Relaxed structures from a DFT study of the reaction La-O + H2 → La-H + H-O of one molecule with one La-O bond in amorphous La2O3

They can include metastable forms, forms that only their symmetry keeps from distorting, and reference structures, such as a clean host or a free molecule. Many lattices were held, and may come from another functional. Learned potentials proposed many of the starting structures, and made any amorphous part.

A cell of the film with the gas or its products, at a minimum along the reaction's path (2 H, 42 La and 63 O atoms), relaxed in r2SCAN+rVV10:
107
Lattice="12.0171 0.1609 -0.1088 0.163 12.4948 -0.0899 -0.1072 -0.0915 12.3697" pbc="T T T"
O 11.362 2.474 0.006
O 3.122 10.225 0.183
O 5.255 2.811 0.303
O 12.017 11.815 0.251
O 5.921 12.317 0.333
O 9.006 12.417 0.332
O 2.576 0.709 0.423
La 3.438 7.775 0.705
O 6.446 8.745 0.715
O 9.809 9.027 0.658
O 8.152 2.916 0.972
La 11.569 7.194 1.034
O 8.136 6.084 1.126
O 11.072 4.838 1.604
O 4.374 5.388 1.597
La 10.502 10.809 1.848
La 6.625 4.394 1.922
La 1.832 11.59 1.884
La 4.158 1.606 1.953
La 5.427 10.557 2.003
La 11.897 2.537 2.223
O 1.659 6.78 2.329
La 8.233 8.148 2.306
O 0.588 9.542 2.273
La 8.071 1 2.434
O 7.873 10.703 2.404
O 3.921 8.743 2.816
O 2.32 2.716 2.942
H 5.639 6.669 2.855
O 6.149 2.332 3.104
La 2.726 5.041 3.244
O 10.343 7.358 3.173
O 3.846 12.166 3.155
H 6.242 6.627 3.327
O 9.948 2.194 3.42
O 0.315 0.362 3.643
La 10.082 4.956 3.717
La 1.815 8.508 3.937
O 7.746 4.754 4.193
O 10.207 10.542 4.2
O 5.711 10.384 4.254
O 0.337 4.117 4.519
O 7.652 8.145 4.628
O 8.003 0.498 4.674
La 5.045 8.278 4.949
O 3.367 6.472 4.977
La 7.884 10.683 4.967
La 10.444 0.321 5.222
La 1.516 2.085 5.253
La 10.411 8.409 5.298
La 6.946 2.656 5.354
La 4.372 11.764 5.558
O 10.218 6.05 5.814
O 0.587 7.731 5.82
O 3.236 9.589 5.798
La 7.772 6.198 6.227
La 0.607 5.454 6.497
O 5.449 1.203 6.555
O 11.683 1.747 6.624
O 2.612 3.722 6.577
O 2.564 0.602 6.73
O 6.172 4.454 6.728
O 9.263 11.717 6.818
O 6.324 10.841 6.938
O 5.719 7.398 7.09
O 0.078 10.577 7.099
La 4.091 5.577 7.228
O 8.318 2.345 7.304
O 8.933 8.466 7.335
La 1.72 8.948 7.649
La 7.287 0.256 8.039
La 3.925 2.103 8.112
O 2.127 6.608 8.139
La 10.39 3.086 8.248
La 1.067 12.442 8.285
O 11.588 5.15 8.441
O 8.53 5.389 8.379
La 6.618 9.128 8.427
La 10.213 10.365 8.383
La 6.984 3.801 8.958
O 4.532 4.201 9.095
La 9.879 7.022 9.181
O 11.852 8.502 9.186
O 5.918 1.575 9.525
O 11.796 1.8 9.547
O 2.318 10.453 9.486
O 2.716 0.93 9.758
O 11.614 11.51 9.786
O 8.624 11.659 9.809
La 1.004 6.039 10.169
O 8.097 8.42 10.185
O 5.857 10.45 10.179
O 8.917 2.567 10.278
La 3.976 11.598 10.923
La 10.274 0.544 11.141
O 6.807 4.605 11.2
O 10.718 6.111 11.223
La 0.809 9.812 11.18
La 1.349 2.088 11.33
O 1.982 4.258 11.269
O 4.588 6.789 11.301
La 4.299 4.502 11.427
La 6.843 1.579 11.648
La 6.866 6.93 11.575
La 7.689 10.46 11.699
O 1.252 7.593 11.937
La 9.556 4.181 12.099

A cell of the film after the reaction (2 H, 42 La and 63 O atoms), relaxed in r2SCAN+rVV10:
107
Lattice="12.0171 0.1609 -0.1088 0.163 12.4948 -0.0899 -0.1072 -0.0915 12.3697" pbc="T T T"
O 11.381 2.484 -0.013
O 3.099 10.253 0.12
O 12.023 11.867 0.28
O 5.898 12.373 0.334
O 8.988 12.449 0.316
O 5.278 2.923 0.388
O 2.572 0.749 0.455
La 3.363 7.879 0.706
O 6.49 8.852 0.675
O 9.764 9.046 0.662
O 8.198 2.955 1.025
La 11.528 7.238 1.036
O 8.243 6.049 1.136
O 11.185 4.821 1.627
O 4.345 5.45 1.718
La 10.488 10.808 1.85
La 1.874 11.565 1.889
La 4.178 1.635 1.979
La 6.723 4.419 2.05
La 5.463 10.607 2.01
La 11.927 2.44 2.188
H 4.872 6.133 2.242
O 0.563 9.55 2.227
O 1.623 6.847 2.315
La 8.17 8.104 2.363
O 7.875 10.776 2.449
La 8.107 0.995 2.456
O 3.791 8.895 2.78
H 6.005 6.795 2.922
O 2.32 2.711 2.957
O 6.195 2.315 3.132
O 10.329 7.34 3.178
O 3.898 12.189 3.18
La 2.434 5.033 3.338
O 10.032 2.143 3.406
O 0.388 0.313 3.677
La 10.155 4.931 3.716
La 1.764 8.559 3.963
O 7.845 4.656 4.232
O 10.231 10.515 4.211
O 5.726 10.299 4.259
O 0.405 4.158 4.539
O 8.069 0.505 4.691
O 7.769 8.163 4.683
La 5.067 8.159 4.794
O 3.28 6.455 4.952
La 7.889 10.692 4.98
La 10.492 0.258 5.252
La 1.53 2.045 5.264
La 10.378 8.381 5.309
La 6.964 2.591 5.396
La 4.377 11.684 5.575
O 10.245 6.017 5.824
O 3.23 9.541 5.781
O 0.571 7.724 5.858
La 7.78 6.152 6.196
O 5.465 1.151 6.586
O 11.698 1.754 6.627
O 2.627 3.703 6.585
La 0.606 5.465 6.565
O 2.588 0.583 6.731
O 6.166 4.423 6.721
O 9.258 11.706 6.833
O 6.343 10.828 6.947
O 5.716 7.372 6.998
O 0.095 10.62 7.082
La 4.093 5.567 7.195
O 8.308 2.307 7.366
O 8.932 8.453 7.376
La 1.733 8.951 7.645
La 7.274 0.209 8.11
La 3.947 2.102 8.098
O 2.145 6.608 8.166
La 10.388 3.08 8.256
O 8.558 5.356 8.335
La 0.923 -0.038 8.386
La 6.609 9.083 8.386
La 10.238 10.362 8.377
O 11.591 5.147 8.488
La 7.001 3.795 8.957
O 4.539 4.219 9.089
La 9.865 7.011 9.177
O 11.849 8.506 9.175
O 2.331 10.479 9.464
O 5.918 1.587 9.579
O 11.812 1.82 9.552
O 2.738 0.956 9.764
O 11.631 11.532 9.781
O 8.682 11.639 9.81
O 5.889 10.515 10.109
La 1 6.058 10.2
O 8.056 8.383 10.182
O 8.924 2.581 10.313
La 4.01 11.631 10.894
La 10.279 0.559 11.14
O 6.824 4.635 11.174
O 10.72 6.133 11.234
La 0.81 9.858 11.171
La 1.372 2.118 11.332
O 2.015 4.297 11.317
La 4.336 4.529 11.389
O 4.605 6.8 11.405
La 6.9 6.944 11.633
La 6.849 1.645 11.704
La 7.7 10.465 11.681
O 1.224 7.642 11.929
La 9.597 4.195 12.128

A cell of the film after the reaction (2 H, 42 La and 63 O atoms), relaxed in r2SCAN+rVV10:
107
Lattice="12.0171 0.1609 -0.1088 0.163 12.4948 -0.0899 -0.1072 -0.0915 12.3697" pbc="T T T"
O 11.382 2.47 0.027
O 3.116 10.247 0.132
O 12.039 11.829 0.244
O 5.933 12.304 0.269
O 9.003 12.465 0.327
O 5.273 2.824 0.357
O 2.576 0.751 0.47
O 9.84 9.046 0.648
O 6.389 8.698 0.724
La 3.378 7.827 0.783
O 8.167 2.974 1.002
La 11.579 7.21 1.028
O 8.184 6.099 1.096
O 11.134 4.838 1.614
O 4.449 5.53 1.587
La 10.517 10.834 1.837
La 1.879 11.565 1.885
La 4.19 1.604 2.002
La 6.654 4.452 1.966
La 5.474 10.596 1.978
La 11.97 2.519 2.224
O 1.678 6.818 2.335
La 8.272 8.163 2.277
O 0.585 9.547 2.252
O 7.888 10.695 2.371
La 8.148 1.067 2.453
O 3.807 8.895 2.784
O 2.382 2.734 2.979
O 6.197 2.35 3.124
La 2.73 5.062 3.246
O 10.377 7.35 3.171
O 3.887 12.169 3.16
O 10.018 2.232 3.422
O 0.353 0.344 3.642
La 10.143 4.94 3.723
La 1.764 8.542 3.974
O 7.765 4.765 4.194
O 5.737 10.371 4.232
O 10.224 10.521 4.192
O 0.419 4.162 4.513
O 7.684 8.121 4.548
O 8.069 0.499 4.673
La 5.058 8.217 4.776
O 3.329 6.472 4.971
La 7.891 10.68 4.964
La 10.502 0.268 5.255
La 1.549 2.108 5.277
La 10.4 8.383 5.293
La 6.969 2.635 5.389
La 4.389 11.713 5.579
O 10.268 6.032 5.81
O 3.248 9.553 5.769
O 0.579 7.754 5.867
La 7.799 6.176 6.197
La 0.684 5.474 6.51
O 5.473 1.19 6.551
O 11.7 1.772 6.62
O 2.659 3.745 6.604
O 2.586 0.606 6.73
O 6.191 4.447 6.77
O 5.776 7.423 6.802
O 9.258 11.69 6.82
O 6.331 10.836 6.937
O 0.078 10.642 7.076
O 8.313 2.328 7.348
La 4.174 5.655 7.291
O 8.929 8.43 7.323
La 1.735 8.983 7.645
La 7.276 0.233 8.06
La 3.949 2.129 8.099
La 10.385 3.128 8.246
O 2.2 6.665 8.174
O 8.66 5.29 8.348
La 0.916 -0.016 8.38
La 6.635 9.018 8.384
La 10.227 10.361 8.383
O 11.671 5.164 8.452
La 6.989 3.851 8.995
O 4.485 4.193 9.157
La 9.927 6.995 9.156
O 11.875 8.515 9.169
H 5.791 6.87 9.287
O 2.331 10.488 9.463
O 5.945 1.599 9.552
O 11.798 1.829 9.555
O 2.741 0.959 9.766
O 11.622 11.526 9.77
O 8.651 11.672 9.824
O 5.88 10.404 10.147
La 1.064 6.057 10.19
H 4.667 6.979 10.237
O 8.165 8.412 10.203
O 8.917 2.6 10.329
La 4.015 11.599 10.885
La 10.292 0.563 11.137
O 6.758 4.651 11.241
O 10.75 6.113 11.213
O 4.325 6.86 11.171
La 0.82 9.84 11.171
La 1.362 2.09 11.339
O 1.987 4.275 11.37
La 4.294 4.435 11.48
La 6.899 6.958 11.554
La 6.878 1.604 11.671
La 7.703 10.481 11.656
O 1.235 7.626 11.953
La 9.604 4.193 12.127

A cell of the film with the gas or its products, at a minimum along the reaction's path (2 H, 42 La and 63 O atoms), relaxed in r2SCAN+rVV10:
107
Lattice="12.0258 0.2305 0.2286 0.2256 12.416 -0.3189 0.2432 -0.3298 12.134" pbc="T T T"
O 0.242 3.017 0.138
O 5.567 1.628 0.229
La 6.484 10.218 0.344
O 4.503 8.775 0.368
O 1.726 6.547 0.516
La 2.177 8.91 0.504
O 9.998 1.12 0.574
O 9.624 5.424 0.696
O 6.706 5.948 0.712
O 7.849 3.261 0.771
La 10.52 9.972 0.802
La 3.747 0.407 1.134
La 0.18 0.589 1.109
O 8.406 9.154 1.312
La 7.691 1.142 1.431
La 11.474 6.465 1.625
La 2.147 3.734 1.669
La 5.061 7.002 1.911
O 2.391 11.273 1.942
O 5.669 11.708 2.073
O 11.294 11.588 2.331
La 8.103 4.833 2.595
O 11.689 8.625 2.642
O 3.559 5.361 2.777
O 2.81 8.471 2.802
O 3.409 2.075 2.924
O 0.733 4.946 3.012
O 0.215 1.802 3.143
O 6.035 8.73 3.197
O 8.26 12.448 3.337
La 0.801 10.201 3.425
La 4.268 10.181 3.512
La 8.075 9.983 3.636
O 9.961 6.068 3.655
O 6.276 5.922 3.806
O 6.48 2.898 3.866
O 9.294 3.045 3.935
La 1.898 6.72 3.945
La 5.686 0.74 4.326
La 10.251 0.715 4.268
La 4.705 4.268 4.511
La 11.197 4.179 4.672
La 1.921 1.313 4.789
O 3.873 12.139 4.897
O 0.49 12.006 4.966
O 10.068 10.531 5.052
O 6.478 10.923 5.056
La 10.501 7.843 5.251
O 0.865 8.746 5.372
La 6.105 7.591 5.516
O 8.23 8.369 5.478
O 4.158 9.052 5.631
O 3.176 6.085 5.787
O 3.38 2.918 5.946
La 7.922 3.053 5.9
O 11.948 6.016 6.025
O 0.444 2.735 6.151
O 9.432 1.224 6.427
La 8.241 11.83 6.523
O 6.383 1.205 6.592
O 6.084 4.397 6.741
La 11.671 10.79 6.869
La 4.841 11.103 6.88
O 9.661 4.162 7.035
La 1.813 4.491 6.963
La 2.49 8.181 7.103
O 10.57 8.148 7.703
La 4.697 2.454 7.88
O 6.322 7.575 7.925
La 10.932 2.065 8.091
O 9.784 11.157 8.123
O 6.848 10.931 8.227
La 10.79 5.731 8.258
O 1.041 9.742 8.259
O 3.773 9.721 8.352
O 1.201 6.318 8.557
La 6.71 5.454 8.7
La 8.505 8.921 8.669
O 3.956 0.399 8.883
O 2.868 3.687 8.854
O 0.376 0.356 9.265
O 8.872 6.424 9.437
O 11.667 3.758 9.568
O 6.148 2.914 9.665
La 2.365 11.152 9.687
O 9.484 1.598 9.903
La 4.997 8.437 9.924
La 12.071 8.459 9.94
H 8.267 3.56 10.022
O 4.981 5.974 10.132
H 8.538 4.265 10.166
La 6.103 0.128 10.271
La 1.682 2.232 10.29
La 10.285 11.905 10.301
O 2.617 8.075 10.389
La 2.725 5.603 10.483
O 9.988 9.484 10.478
O 7.21 8.478 10.69
O 4.984 10.999 11.057
O 0.61 10.237 11.34
O 8.054 11.683 11.452
O 2.244 0.429 11.74
La 10.249 3.037 11.681
O 3.459 3.572 11.763
La 5.874 3.57 11.802
La 8.734 6.932 11.755
O 11.191 7.546 11.967

A cell of the film with the gas or its products, at a minimum along the reaction's path (2 H, 42 La and 63 O atoms), relaxed in r2SCAN+rVV10:
107
Lattice="12.0258 0.2305 0.2286 0.2256 12.416 -0.3189 0.2432 -0.3298 12.134" pbc="T T T"
O 0.194 3.112 0.122
O 5.588 1.621 0.243
O 4.601 8.654 0.296
La 6.454 10.188 0.347
O 1.738 6.514 0.439
O 9.965 1.206 0.466
La 2.274 8.878 0.457
La 10.513 9.966 0.743
O 7.851 3.26 0.837
O 9.621 5.416 0.791
O 6.712 5.935 0.876
La 0.112 0.703 1.095
La 3.725 0.461 1.156
O 8.403 9.191 1.306
La 7.673 1.126 1.424
La 2.214 3.816 1.623
La 11.496 6.492 1.58
La 5.068 7.006 1.992
O 2.438 11.303 2.003
O 5.667 11.726 2.058
O 11.256 11.642 2.264
O 11.691 8.635 2.61
La 8.077 4.85 2.656
O 3.55 5.386 2.84
O 2.843 8.467 2.775
O 3.376 2.102 2.941
O 0.75 4.992 2.976
O 0.176 1.827 3.146
O 6.051 8.77 3.185
La 0.784 10.235 3.371
La 4.263 10.206 3.531
La 8.079 10.03 3.599
O 8.006 0.074 3.697
O 9.966 6.093 3.671
O 6.444 2.935 3.875
O 6.276 5.957 3.938
O 9.3 3.059 3.955
La 1.894 6.762 3.969
La 10.246 0.706 4.292
La 5.647 0.767 4.313
La 11.214 4.208 4.578
La 4.684 4.301 4.588
La 1.905 1.323 4.781
O 3.848 12.165 4.905
O 10.108 10.592 4.999
O 6.438 10.915 5.038
O 0.494 12.013 4.961
La 10.522 7.888 5.202
O 0.899 8.77 5.334
O 8.28 8.465 5.485
La 6.163 7.672 5.556
O 4.156 9.052 5.638
O 3.138 6.083 5.825
La 7.873 3.031 5.875
O 3.332 2.916 5.977
O 11.912 6.013 6.009
O 0.334 2.757 6.164
O 9.387 1.265 6.427
La 8.216 11.829 6.48
O 6.323 1.181 6.57
O 6.043 4.277 6.799
La 11.701 10.767 6.883
La 4.837 11.12 6.875
La 1.782 4.487 6.974
La 2.521 8.189 7.13
O 9.371 4.247 7.275
O 10.684 8.289 7.643
La 4.694 2.461 7.919
O 6.507 7.495 7.923
La 10.837 2.176 8.037
O 9.784 11.238 8.071
La 10.831 5.814 8.241
O 6.859 10.945 8.2
O 1.151 9.818 8.289
O 3.914 9.646 8.375
O 1.241 6.315 8.542
La 7.05 5.336 8.642
La 8.592 8.959 8.65
O 3.906 0.343 8.908
O 2.803 3.629 8.871
O 9.034 6.646 9.37
O 12.051 0.751 9.597
O 6.308 2.588 9.641
O 11.566 3.809 9.559
H 8.102 2.137 9.662
O 8.991 1.717 9.796
La 2.595 11.047 9.808
La 5.14 8.249 9.859
La 12.172 8.476 9.97
O 5.198 5.789 10.081
La 10.238 11.977 10.233
La 6.068 0.103 10.29
La 1.539 2.207 10.273
O 2.744 8.004 10.327
O 10.165 9.672 10.44
La 2.864 5.539 10.457
H 8.115 4.552 10.704
O 7.301 8.525 10.674
O 4.825 10.981 11.093
O 0.818 10.039 11.412
O 8.04 11.671 11.443
O 2.193 0.458 11.747
La 10.131 3.181 11.667
La 6.042 3.606 11.727
La 8.675 6.81 11.724
O 3.571 3.619 11.768
O 11.1 7.514 11.905

A cell of the film after the reaction (2 H, 42 La and 63 O atoms), relaxed in r2SCAN+rVV10:
107
Lattice="12.0171 0.1609 -0.1088 0.163 12.4948 -0.0899 -0.1072 -0.0915 12.3697" pbc="T T T"
O 11.31 2.519 0.059
O 5.214 2.864 0.339
H 8.592 8.735 0.337
O 3.063 10.288 0.28
O 5.812 12.321 0.318
O 8.821 12.459 0.328
O 2.458 0.781 0.492
O 11.835 11.901 0.479
La 3.542 7.814 0.742
O 6.055 8.622 0.86
O 8.112 2.933 1.001
La 11.688 7.12 1.022
O 8.109 6.038 1.157
O 11.041 4.874 1.655
O 4.418 5.497 1.659
La 6.563 4.411 1.947
La 10.394 10.515 1.857
La 4.124 1.608 1.97
La 5.326 10.589 2.049
La 1.712 11.657 1.957
La 11.949 2.585 2.251
O 1.653 6.786 2.404
La 7.876 8.008 2.431
O 0.592 9.608 2.362
O 7.858 10.508 2.374
La 8.126 1.07 2.459
O 10.192 7.98 2.842
O 3.9 8.779 2.912
O 2.34 2.788 2.971
O 6.141 2.328 3.117
O 3.782 12.2 3.213
La 2.79 5.086 3.3
O 9.911 2.344 3.478
La 9.994 4.837 3.712
O 0.321 0.527 3.782
La 1.824 8.56 3.979
O 7.659 4.847 4.179
O 10.207 10.738 4.187
O 5.697 10.432 4.284
O 0.282 4.119 4.532
O 7.962 0.529 4.694
O 7.541 8.161 4.73
O 3.337 6.52 5.043
La 5.008 8.311 5.009
La 7.861 10.727 4.986
La 10.386 8.529 5.237
La 10.415 0.398 5.285
La 1.508 2.121 5.316
La 6.892 2.687 5.377
O 10.184 6.17 5.604
La 4.342 11.805 5.6
O 0.522 7.809 5.815
O 3.234 9.634 5.864
La 7.774 6.241 6.256
La 0.583 5.524 6.454
O 5.419 1.257 6.577
O 2.61 3.784 6.603
O 11.675 1.803 6.699
O 2.541 0.625 6.804
O 6.174 4.489 6.758
O 6.314 10.9 6.949
O 9.234 11.723 6.854
O 12.04 10.787 7.046
O 5.718 7.419 7.138
O 8.327 2.372 7.287
La 4.079 5.612 7.273
O 8.995 8.487 7.299
La 1.676 9 7.699
La 7.281 0.309 8.049
O 2.114 6.654 8.119
La 3.899 2.132 8.163
La 10.377 3.131 8.293
La 0.858 -0.023 8.444
O 11.584 5.204 8.375
O 8.605 5.371 8.359
La 6.579 9.172 8.429
La 10.176 10.384 8.452
La 6.985 3.848 8.979
O 4.524 4.227 9.124
La 9.883 7.056 9.213
O 11.866 8.499 9.184
O 5.903 1.627 9.534
O 2.258 10.491 9.514
O 11.736 1.827 9.615
O 2.671 0.98 9.815
O 8.526 11.674 9.836
O 11.57 11.535 9.883
La 1.023 6.075 10.142
O 8.055 8.429 10.111
O 5.729 10.419 10.204
O 8.849 2.581 10.322
La 3.857 11.606 10.962
La 10.229 0.553 11.245
O 6.809 4.692 11.198
O 10.739 6.059 11.214
O 1.98 4.303 11.279
O 4.58 6.821 11.252
La 0.716 9.774 11.28
La 1.299 2.155 11.36
La 4.293 4.559 11.428
La 6.843 7.024 11.61
La 6.793 1.611 11.667
La 7.501 10.562 11.692
O 1.34 7.552 11.952
La 9.493 4.212 12.121
H 9.747 8.745 12.097
O 10.683 9.077 12.138

A cell of the film after the reaction (2 H, 42 La and 63 O atoms), relaxed in r2SCAN+rVV10:
107
Lattice="12.3345 0.0095 0.8775 -0.0024 11.913 -0.1963 0.8781 -0.1907 12.3965" pbc="T T T"
La 4.048 11.336 0.174
O 5.208 3.796 0.459
La 4.878 7.997 0.536
O 8.061 3.697 0.658
O 10.971 3.197 0.804
La 11.303 10.271 0.896
O 1.208 6.607 0.987
La 0.945 1.692 1.102
La 3.133 4.85 1.153
O 5.749 0.596 1.65
O 9.479 6.227 1.57
O 3.695 9.659 1.82
La 6.716 5.074 1.933
O 0.208 9.771 1.942
O 2.842 0.801 2.103
La 9.278 2.364 2.248
O 9.333 9.517 2.248
O 6.737 7.574 2.326
La 11.722 5.147 2.418
O 3.86 6.786 2.416
La 1.875 8.245 2.538
La 7.249 10.902 2.493
O 1.29 3.848 2.834
La 4.656 1.798 3.32
O 4.689 4.219 3.379
O 9.023 0.36 3.55
La 8.864 7.605 3.605
O 7.567 3.389 3.718
O 12.288 0.691 3.797
O 10.582 3.512 3.836
La 1.91 11.327 3.851
La 10.755 10.783 4.175
O 10.812 6.349 4.317
La 5.331 7.841 4.277
O 6.252 0.584 4.471
La 2.643 5.06 4.549
O 6.779 9.712 4.497
O 1.532 7.138 4.574
O 7.291 6.261 4.905
O 3.522 9.532 4.895
O 3.53 0.702 5.154
La 12.178 2.539 5.3
O 9.698 8.934 5.295
La 6.07 4.348 5.408
La 9.442 4.725 5.528
La 8.116 1.288 5.578
O 0.818 0.798 5.753
O 12.565 9.977 5.812
La 5.143 11.042 5.816
O 1.197 3.779 5.876
O 4.173 6.396 5.908
O 4.027 3.593 6.233
La 11.578 7.736 6.207
O 9.866 11.724 6.208
La 2.426 8.326 6.63
O 7.753 3.347 6.749
H 5.878 8.75 6.793
La 2.417 1.998 6.898
O 10.65 3.249 6.936
La 8.433 9.944 6.949
O 10.237 6.07 7.293
O 0.574 6.964 7.265
O 7.004 0.064 7.352
H 6.182 6.739 7.632
La 11.804 11.268 7.771
La 3.915 5.223 8.046
O 1.084 9.872 7.978
O 10.434 9.176 8.165
O 4.299 10.823 8.225
O 2.016 4.045 8.509
La 12.254 4.753 8.51
O 6.233 6.316 8.518
La 9.182 2.674 8.746
O 3.363 7.48 8.756
La 8.752 6.849 8.857
O 1.35 0.983 8.96
O 7.664 9.077 9.128
La 5.314 8.856 9.206
La 5.64 0.947 9.31
O 4.613 3.294 9.413
O 10.136 0.388 9.622
La 2.328 10.914 9.723
O 8.709 4.721 9.781
La 11.98 8.216 10.031
O 7.275 2.377 10.136
O 11.144 3.262 10.088
La 2.563 2.707 10.325
La 8.787 10.667 10.622
La 6.452 4.64 10.69
O 10.037 6.996 10.672
O 6.612 11.703 10.817
O 1.195 9.04 10.869
O 3.777 0.679 10.981
La 2.374 6.998 11.039
O 12.681 6.081 11.156
O 4.36 9.175 11.248
La 11.544 1.307 11.327
O 4.543 5.972 11.576
O 10.619 9.584 11.587
La 10.502 4.858 11.722
O 0.853 0.121 11.801
O 7.488 6.235 12.172
La 7.561 1.71 12.334
O 2.403 3.519 12.407
O 7.535 9.521 12.629
O 9.647 0.578 12.657
La 9.218 7.889 12.73

A cell of the film with the gas or its products, at a minimum along the reaction's path (2 H, 42 La and 63 O atoms), relaxed in r2SCAN+rVV10:
107
Lattice="12.3345 0.0095 0.8775 -0.0024 11.913 -0.1963 0.8781 -0.1907 12.3965" pbc="T T T"
O 5.231 3.752 0.502
La 4.839 8.091 0.457
O 8.09 3.64 0.659
O 1.132 6.548 0.932
La 11.54 10.074 0.917
O 11.077 3.007 0.951
La 0.913 1.709 1.113
La 3.171 4.8 1.17
O 5.762 0.546 1.502
O 9.41 6.186 1.669
O 3.542 9.633 1.652
La 6.716 4.946 2.012
O 2.869 0.809 2.069
O 0.402 9.912 2.061
O 9.596 9.456 2.227
La 7.397 10.916 2.167
La 9.286 2.292 2.269
O 3.962 6.804 2.388
La 11.697 5.104 2.526
La 1.876 8.148 2.508
O 6.832 8.54 2.674
O 1.145 3.844 2.893
La 4.792 1.668 3.243
O 4.576 4.123 3.333
O 9.062 0.312 3.516
O 7.225 2.961 3.68
La 8.891 7.619 3.654
La 1.884 11.319 3.757
O 12.302 0.829 3.867
O 10.443 3.475 3.982
La 10.806 10.879 4.178
O 6.314 0.007 4.3
O 7.107 6.026 4.258
O 10.874 6.367 4.311
La 5.278 7.808 4.29
La 2.618 4.967 4.582
O 1.475 7.064 4.588
O 3.434 9.439 4.837
O 3.59 0.688 5.05
O 9.639 9.146 5.19
La 6.051 4.254 5.33
La 8.021 1.181 5.474
La 12.125 2.569 5.464
La 9.382 4.774 5.595
O 0.842 0.763 5.718
O 4.138 6.369 5.905
O 12.525 9.942 5.88
La 5.035 10.941 5.861
O 4.056 3.601 6.094
O 1.298 3.71 6.088
O 6.32 9.018 6.133
La 11.46 7.799 6.196
O 9.932 0.043 6.398
La 2.291 8.219 6.55
O 7.816 3.271 6.677
O 9.349 6.736 6.743
La 2.611 1.87 6.823
La 8.422 9.956 6.978
O 10.725 3.706 7.164
O 6.94 0.028 7.268
La 11.85 11.305 7.805
La 4.168 5.156 8.025
O 1.067 9.765 7.954
O 12.548 6.898 8.114
O 4.214 10.669 8.129
O 10.407 9.323 8.266
O 4.076 2.373 8.639
O 3.284 7.307 8.62
La 9.188 2.666 8.762
La 12.461 4.689 8.811
La 8.561 6.858 8.832
O 1.158 0.812 8.926
O 6.183 6.191 8.922
La 5.288 8.606 8.963
O 2.247 4.524 9.084
O 7.587 9.047 9.066
La 5.65 0.775 9.215
O 9.975 0.47 9.696
La 2.355 10.725 9.675
O 8.866 4.712 9.851
O 7.09 2.537 10.019
La 11.872 8.233 10.026
O 11.21 3.167 10.243
H 4.616 3.524 10.234
La 2.399 2.445 10.251
La 8.767 10.533 10.556
H 4.353 4.062 10.718
O 9.865 7.125 10.716
O 1.297 8.775 10.815
O 6.718 11.74 10.811
O 3.751 0.549 10.943
La 6.676 4.815 10.871
La 2.292 6.586 10.851
O 4.565 9.207 11.032
O 12.434 6.006 11.074
La 11.464 1.13 11.422
O 10.731 9.682 11.619
La 10.448 4.858 11.741
O 4.603 6 11.695
O 0.891 0.003 11.819
La 7.563 1.7 12.211
O 2.547 3.433 12.317
O 7.55 6.254 12.548
O 7.633 9.47 12.456
La 4.89 11.17 12.454
O 9.547 0.488 12.832
La 9.328 7.921 12.804

A cell of the film with the gas or its products, at a minimum along the reaction's path (2 H, 42 La and 63 O atoms), relaxed in r2SCAN+rVV10:
107
Lattice="12.3345 0.0095 0.8775 -0.0024 11.913 -0.1963 0.8781 -0.1907 12.3965" pbc="T T T"
La 4.836 8.08 0.454
O 5.244 3.733 0.566
O 8.101 3.633 0.658
O 1.112 6.563 0.935
La 11.508 10.072 0.913
O 11.087 2.98 0.98
La 0.884 1.685 1.117
La 3.151 4.814 1.19
O 5.758 0.547 1.492
O 9.319 6.187 1.685
O 3.562 9.633 1.663
La 6.738 4.972 1.996
O 0.401 9.955 2.048
O 2.866 0.818 2.07
O 9.564 9.462 2.23
La 7.387 10.928 2.16
La 9.279 2.305 2.284
O 3.929 6.814 2.366
La 11.691 5.105 2.539
La 1.859 8.177 2.499
O 6.804 8.486 2.587
O 1.119 3.889 2.93
La 4.794 1.699 3.225
O 4.548 4.152 3.358
O 9.05 0.318 3.516
O 7.207 2.977 3.673
La 8.857 7.644 3.678
La 1.887 11.351 3.781
O 12.302 0.855 3.905
O 10.431 3.488 4.003
La 10.807 10.904 4.175
O 6.309 0.04 4.281
O 7.089 6.041 4.264
O 10.858 6.392 4.303
La 5.253 7.821 4.255
La 2.601 4.995 4.602
O 1.466 7.1 4.583
O 3.431 9.468 4.845
O 3.603 0.727 5.061
O 9.664 9.171 5.19
La 6.035 4.277 5.325
La 8.012 1.206 5.47
La 12.122 2.598 5.491
La 9.373 4.803 5.604
O 0.862 0.797 5.744
La 5.045 10.961 5.844
O 4.127 6.409 5.908
O 12.524 9.973 5.881
O 6.406 9.077 5.952
O 4.043 3.634 6.116
O 1.302 3.726 6.131
La 11.456 7.819 6.193
O 9.935 0.083 6.398
La 2.282 8.255 6.554
O 7.813 3.294 6.67
O 9.331 6.776 6.74
La 2.628 1.896 6.847
La 8.423 9.979 6.962
O 10.726 3.753 7.177
O 6.927 0.055 7.266
La 11.838 11.336 7.806
La 4.148 5.181 8.033
O 1.046 9.801 7.953
O 12.542 6.918 8.116
O 4.212 10.678 8.124
O 10.395 9.369 8.277
O 3.264 7.348 8.626
O 4.117 2.519 8.695
La 9.185 2.681 8.763
La 12.452 4.716 8.836
La 8.521 6.865 8.833
O 1.177 0.872 8.946
O 6.151 6.211 8.922
La 5.254 8.629 9.007
O 7.556 9.067 9.03
O 2.235 4.586 9.145
La 5.639 0.8 9.215
O 9.977 0.487 9.709
La 2.327 10.758 9.68
O 8.807 4.729 9.851
O 7.131 2.507 10.01
La 11.85 8.255 10.022
La 2.42 2.503 10.278
O 11.176 3.201 10.255
La 8.757 10.535 10.532
H 4.777 3.007 10.615
O 9.836 7.153 10.695
La 6.584 4.778 10.845
O 1.274 8.797 10.81
O 6.691 11.744 10.798
O 3.727 0.533 10.933
La 2.269 6.598 10.851
O 12.393 6.032 11.087
O 4.543 9.184 11.066
La 11.459 1.161 11.436
H 4.761 3.017 11.375
O 10.699 9.687 11.622
La 10.383 4.897 11.724
O 4.571 5.943 11.663
O 0.863 -0.005 11.82
La 7.582 1.694 12.213
O 2.518 3.419 12.377
O 7.607 9.482 12.427
O 7.523 6.225 12.476
La 4.882 11.17 12.461
La 9.293 7.931 12.804
O 9.542 0.485 12.853
